ωB97X-D3(BJ) predicts that an intermediate of the gas-phase ligand exchange AlH(CH3CH(CH3)O)(CH3) + BH3 → AlH2(CH3CH(CH3)O) + BH2CH3 (total spin 0, having both the existing and the new bonds) has an Al-C bond length (bond that breaks during the reaction) of 2.16 Å, a MBO(Al–C) for the bond broken during the reaction of 0.43, a B-H bond length (bond that breaks during the reaction) of 1.29 Å, a MBO(B–H) for the bond broken during the reaction of 0.52, an Al–H distance (bond formed in the reaction) of 1.73 Å and a MBO(Al–H) for the bond formed during the reaction of 0.43.
ωB97X-D3(BJ) gives the transition state of the gas-phase ligand exchange Co(EtCp)2 + AlH3 → CoH(EtCp) + AlH2(EtCp) (doublet manifold, reaction step 1 of 2) an Al–C distance (bond formed in the reaction) of 2.26 Å and a MBO(Al–C) for the bond formed during the reaction of 0.49.
ωB97X-D3(BJ) gives the reactant complex of the gas-phase ligand exchange SiH(CH3)2(N(CH3)2) + AlH3 → SiH2(CH3)(N(CH3)2) + AlH2(CH3) (spin multiplicity 1) an Al–C distance (bond formed in the reaction) of 3.48 Å and a MBO(Al–C) for the bond formed during the reaction of 0.00.
ωB97X-D3(BJ) predicts that the Al(C2H5)I2 + HI → AlI3 + C2H6 protolysis transition state in the gas phase (reaction path with 2S+1 = 1) has a length of the breaking Al–C bond of 2.01 Å, a Mayer bond order for the Al-C bond being cleaved of 0.88, a length of the breaking H–I bond of 1.75 Å, a Mayer bond order for the H-I bond being cleaved of 0.66, a distance between the Al and I atoms of the bond being made of 2.76 Å and a forming-bond Al-I Mayer BO of 0.53.